Calculated properties

Compound, Space group, Theory, Result
PrRu₂B₂, Fddd, DFT-r2SCAN, Vzz(Ru) 12.2 ×10²¹ V/m²; EFG asymmetry parameter η at the Ru site 0.56; Ru quadrupolar coupling magnitude 136 MHz; position of the highest-frequency peak in the ruthenium NQR spectrum 38.7 MHz; Vzz(B) -1.10 ×10²¹ V/m²; EFG asymmetry parameter η at the B site 0.73
ZrMnFe, Imma, DFT-r2SCAN, Zr 4d partial density of states at the Fermi level per eV per Zr atom 0.32; Mn 3d partial density of states at the Fermi level per eV per Mn atom 0.81; Fe 3d partial density of states at the Fermi level per eV per Fe atom 0.71
NbCoAl, P6̄2m, DFT-r2SCAN, Vzz(Nb) -7.88 ×10²¹ V/m²; EFG asymmetry parameter η at the Nb site 0.78; Nb quadrupolar coupling magnitude 61.0 MHz; position of the highest-frequency peak in the niobium NQR spectrum 9.65 MHz; Vzz(Al) 1.48 ×10²¹ V/m²; EFG asymmetry parameter η at the Al site 0.02
Rh3Tl2S2, R-3m, DFT-r2SCAN, "rhodium 4d occupation number per atom 8.2; rhodium 4d band centre (filled states only, Fermi level at zero) -2.32 eV; thallium 6s occupation number per atom 1.4; thallium 6s band centre (filled states only, Fermi level at zero) -6.44 eV; thallium 6p occupation number per atom 1.6; thallium 6p band centre (filled states only, Fermi level at zero) -3.28 eV"